Calculated properties

HSE06 hybrid DFT gives TaCo4Ge5 (space group P4/mmm) a theoretical bandgap of 0.0 eV. LAK predicts that cubic CdPb₃Te₄ (space group P4̄3m) has a theoretical bandgap of 0.4 eV. DFT (PBEsol) predicts that tetragonal Al₂CuAg₂ (space group I4mm) has a lowest zone-center optical phonon frequency (negative if imaginary) of 112.2 1/cm. r2SCAN+D3(BJ) predicts that monoclinic SnTiS₂Se₂ (space group Cm) (ε_[010] = -2.4%, uniaxial) has a D(E) averaged from about 0.2 eV below to about 0.2 eV above EF of 0.178 states/eV per atom, an energy relative to the unstrained structure of 3.756 meV per atom and a longitudinal stress in uniaxial tension (+) or compression (−) of -2.310 GPa. rev-vdW-DF2 gives trigonal Ge₂Ga₂Te₅ (space group P3̄m1) (biaxially strained by -1% in the (0001) plane) (remark: doubtful) an energy relative to the unstrained structure of 1.615 meV per atom. r2SCAN meta-GGA gives B7NP6 (space group I-4m2) (+1.5% biaxial strain in the (001) plane) a directional harmonic mean hole mass ⟨1/mh*⟩⁻¹ of 0.313 m₀, an energy relative to the unstrained structure of 6.108 meV per atom and a direction-averaged in-plane stress σip (positive for tension) of 6.093 GPa. MN12-L gives hexagonal AuPt₅ (space group P6̄2m) a D(E) averaged from about 0.2 eV below to about 0.2 eV above EF of 1.568 states/eV per atom. rev-vdW-DF2 predicts that trigonal Sn₂TaS₂Se₄ (space group P3m1) has an E_f of -0.5 eV/atom. r2SCAN meta-GGA gives tetragonal In₃Ta₂ (space group P4/m) an E_f of 0.2 eV/atom. rMS-RPBEl gives tetragonal ZnNi₂Mo (space group P4/mmm) (remark: doubtful: it includes the strain energy of another functional's geometry) an E_f of -0.1 eV/atom. HSE06 hybrid DFT predicts that monoclinic Ag₂SbAlTe₄ (space group C2) has a ρ of 5.332 g cm⁻³, an average nearest-neighbor distance of 2.723 Å, a lattice parameter a of 6.508 Å, a length of lattice vector c of 12.87 Å and a mean distance between the aluminum site and the 4 closest atoms of 2.633 Å. rev-vdW-DF2 predicts that MnCr2O8 (space group P-3) (spins up-up-down) has a highest spin magnetic moment among all atomic sites of 2.485 μB and an energy relative to the ferromagnetically initialized state of 1.857 meV per Mn atom.